Simulation summary

## amorphous InGaZnO4 cooled from the melt at 3 K/ps, In atom (bonded to 4 O at 2.02 to 2.18 Å), quenched structure 2, no defects
r2SCAN results
remark: such values missed their lab check, which had only other elements; a learned potential made the glass
¹¹⁵In quadrupolar coupling constant C_Q: -408 MHz
η (EFG): 0.25

## bare Ru(0001), reaction Ru(EtCp)2 → C14H17Ru* + H* (by C-H scission; Ru(EtCp)2 = bis(ethylcyclopentadienyl)ruthenium) at a full inhibitor layer of hexamethyldisilazane (bound by SiMe3(NHSiMe3) → Si2C6H18N* + ½ H2; 1.9 per nm²), less one molecule per cell,, 1.57 nm² cell
rev-vdW-DF2//r²SCAN+rVV10 results
remark: not checked against measurements; other bonds change too
E(adsorbed products) − E(separated reactants): -1.53 eV

## MoO2Cl2* dissociation to MoOCl2* + O* on H/Mo(321) with 10.8 H atoms/nm², in-plane cell area 1.11 nm²
r²SCAN+rVV10//rev-vdW-DF2 results
remark: the same calculation in rev-vdW-DF2 missed its lab check on clean surfaces' barriers; a pose with a barely broken bond is lower; an adsorbed state may be short-lived; it may split as it lands; the layer rearranges into a higher form than its reference, and a lower one may exist
forward barrier Ea,fwd, referenced to the adsorbed reactant: 0.47 eV

## Ir thermal ALD on Ir(111) with Ir(acac)(CO)2 as the precursor and N2O as the co-reactant, doses: 10 Pa for 2 s then 100 Pa for 10 s, with 5 s purges, acac: acetylacetonate
a mean-field microkinetic model on optB88-vdW//rev-vdW-DF2 (worse than guessing on published processes) results
remark: this model missed its lab check; the model has no sink for the precursor's carbon, so any that stays limits growth; self-limited growth
net Ir growth per cycle at 300 °C: 3.7 atoms/nm²

## SiH2(NHtBu)2 adsorbed on Si(100)-(2×1), with one OH and one H on each dimer, and every OH on the same side of the row, undissociated, 0.42 molecules/nm²
r²SCAN+rVV10 results
shortest hydrogen bond donated by surface O-H groups, H···N distance: 1.77 Å
largest change in Si–N bond distance upon adsorption: 0.028 Å
largest change in C–N bond distance upon adsorption: 0.024 Å

## beta-Si3N4 [P6_3/m, #176], Ta replacing Si (TaSi), overall spin moment 0 μB when the defect charge is +1, 1 μB when it is 0
DD-r²SCAN results
generalized coordinate change ΔQ, charge states +1/0: 1.76 amu^½ Å
maximum displacement of any atom between the q = +1 and q = 0 geometries: 0.11 Å

## Zr(OEt)4 adsorbed on α-cristobalite SiO2(101) with 4.9 single silanols per nm², undissociated, 0.61 molecules/nm²
r²SCAN+rVV10 results
shortest Zr(adsorbate)-O(surface) bond length: 2.43 Å
closest H···O hydrogen-bonding contact, surface O-H as donor: 1.61 Å
largest change in Zr–O bond distance upon adsorption: 0.121 Å
largest change in C–O bond distance upon adsorption: 0.033 Å

## GaN, Fe–vacancy complex (FeGa–VN), charge +1, spin 5/2, about Cs symmetry, nucleus: Ga with 4 N at 1.94 to 1.96 Å, 3.19 Å from the atom with the most spin, mean of 2 alike
PBEsol on HSE06 geometries results
⁶⁹Ga nuclear quadrupole coupling eQV_zz/h: 6.89 MHz
integrated spin magnetization in the atom's Voronoi volume: 0.015 electrons

## monoclinic HfO2, Ir replacing Hf (IrHf), overall spin moment 1 μB when the defect charge is -4, 0 μB when it is -5, metastable arrangement when it is -4
r2SCAN results
remark: it has rearranged away from the named sites; one charge is never the lowest (negative U); the host also self-traps holes; such energies were too low in their lab check
vertical emission energy for radiative hole capture at charge state -5: 2.58 eV

## H-covered 4H-SiC(000-1) with bilayer steps, reaction NH3(g) + H* → NH2* + H2(g) (exchange with a surface group; the two bonds swap partners) at a surface Si atom at a step's edge, 2.62 nm² cell
HSE06-D3(BJ)//r²SCAN+rVV10 results
remark: not checked against measurements
activation barrier relative to the adsorbed state: 2.61 eV
apparent barrier referenced to separated reactants: 2.37 eV
reverse reaction barrier relative to the adsorbed product state: 2.76 eV
effective energy barrier including the desorption step (largest climb from any state to any later state): 2.61 eV

## W [Im-3m, #229], vacancy-mediated migration of Al, replacing tungsten, with a tungsten-site vacancy as its partner
r2SCAN results
net Bader charge of the Al atom in the transition state: 1.64 e
Al magnetic moment at the saddle point: 0.0 μ_B
transition-state relaxation volume: -6.0 Å^3
shortest Al-W interatomic distance at the saddle point: 2.69 Å

## SnO2 (space group P42/mnm) with 3.12% of the Sn atoms replaced by Zr (8.6×10²⁰ cm⁻³), neutral dopants on a regular lattice, r2SCAN cell of the dopant-free crystal, SOC off
TASK on r²SCAN geometries results
remark: the same calculation in HSE06 missed its lab check
calculated change in Eg with doping (host-like valence edge to host-like conduction edge): 0.140 eV

## amorphous In-Zn-O with In:Zn = 5:1, In atom (bonded to 5 O; 2.97 Å from the defect) at interstitial H (charge +1; as a hydroxyl; nearest metals In at 2.6 Å, In at 2.7 Å, In at 2.7 Å, In at 2.8 Å and In at 3.0 Å)
LAK on r²SCAN geometries results
remark: such values missed their lab check, which had only other elements; a learned potential made the glass
¹¹⁵In quadrupolar coupling constant C_Q: 206 MHz

## Ru(0001) surface covered by disordered RuO2 with 3.8 OH/nm² (Ru native-oxide model), reaction O-H* + Hf(NMe2)4 → O-Hf(NMe2)3* + HNMe2 (Hf(NMe2)4 = tetrakis(dimethylamido)hafnium) at a full inhibitor layer of (dimethylamino)trimethylsilane (bound by SiMe3(NMe2) + H* → SiC3H9* + C2H7N; 2.5 per nm²), in-plane cell area 1.57 nm², pressure of the gas 10 Pa
transition-state theory on r²SCAN+rVV10 results
remark: not checked against measurements; a surface atom is drawn up, over an unknown barrier; from a constrained structure, not a true saddle; its electronic state is in doubt; one patch of a glass that a learned potential made; the top may be a constrained point on the way into the layer; with estimated vibrations
activation energy of the reaction from the adsorbed state, from the local Arrhenius slope at 250 °C: 1.27 eV
log10 of the attempt frequency for reaction from the adsorbed state in s⁻¹ at 250 °C: 10.0
lg(k/s⁻¹) for the reaction starting from the adsorbed state, 250 °C: -2.2
log10 of the back-reaction rate constant in s⁻¹ at 250 °C: -0.6
log10 of the probability of reaction per gas-surface collision at 250 °C: -15.5

## a free-standing (-111) film of 5 cation layers cut from monoclinic (P21/c) ZrO2, with 4 × (O replaced by NH) on each face per 44 Å² cell
r²SCAN on r²SCAN+rVV10 geometries results
remark: not checked against measurements; sensitive to the arrangement of H
absolute value of the vacuum-level discontinuity across the film: 0.00 eV

## Si (Fd-3m) with N on 3.12% of the Si sites (1.5×10²¹ cm⁻³), periodic array of neutral dopants, at the undoped r2SCAN lattice, site symmetry 3m, no spin-orbit coupling
r2SCAN results
remark: not checked against measurements; another form is close in energy, and other methods may prefer it
calculated average majority-spin in-gap impurity band energy relative to the VBM: 0.10 eV
calculated lower edge of the spin-up (majority) impurity band in the bandgap relative to EV: -0.09 eV
calculated energy above Ev of the top of the majority-spin impurity band in the band gap: 0.23 eV
fractional occupancy f of the majority-spin impurity band within the gap: 100 %
weight of the majority-spin in-gap impurity states on the N site: 13 %
projection of the spin-up (majority) in-gap impurity band onto the atoms adjacent to N: 37 %

## amorphous Al2O3 with 7.2 OH/nm², MoO2Cl2 adsorbed on a full inhibitor layer of 1,3-diisopropylimidazol-2-ylidene (bound by IiPr → IiPr*; 0.9 per nm²), A = 1.11 nm² per cell
HSE06-D3(BJ)//r²SCAN+rVV10 results
remark: not checked against measurements; one patch of a glass that a learned potential made; the slab has a lower form
molecular E_ads, negative for exothermic adsorption: -1.87 eV

## SiClI3 adsorbed on the Co/Si termination of CoSi(100)
rev-vdW-DF2 results
remark: an adsorbate has partly split
shortest silicon-silicon bond from adsorbate to surface: 2.54 Å
shortest adsorbate-to-substrate I–Co bond distance: 2.52 Å
intramolecular Cl–Si bond length of the adsorbed species: 2.10 Å
longest Si–I bond in the adsorbed species: 2.95 Å

## gaseous BH2(OtBu), name: (tert-butoxy)borane
ωB97X-D3(BJ) results
zero-point vibrational energy: 4.048 eV